Calculated properties

HSE gives nitrogen on the oxygen site paired with tantalum on the zirconium site in monoclinic zirconium dioxide (charge +1, spin 1/2, on the O site with 3 Zr at a mean 2.09 Å, about C1 symmetry, nucleus: Zr with 6 O at 2.06 to 2.25 Å and 1 N at 2.18 Å, 2.18 Å from the atom with the most spin) (remark: not checked against measurements; this charge is never the stable one) a quadrupole interaction constant eQV_zz/h for zirconium-91 of -24.9 MHz and an EFG asymmetry (Vxx − Vyy)/Vzz of 0.21.